Crystal & Space group & Functional & Remark & Result \\
\hline
ordered W0.75Mo0.25Se0.5Te1.5 & Pm, no. 6 & rev-vdW-DF2 & - & volume 26 Å³/atom \\
Co2ZrV2 & I4/mmm, no. 139 & PBE & doubtful: it includes the strain energy of another functional's geometry & formation energy 0.1 eV/atom \\